| Formula | Symmetry | Theory | Result |
|---|---|---|---|
| Hf4TiMo | Amm2 | r2SCAN | unit-cell edge length a 3.336 Å; length of lattice vector b 4.849 Å; unit-cell parameter c 15.07 Å; ρ_calc 11.69 g/cm3; average nearest-neighbor distance ⟨dNN⟩ 2.851 Å; smallest first-neighbour distance of molybdenum 2.716 Å |
| ScAgSe2 | R-3m | PBE0 | computed Eg (direct) 3.213 eV |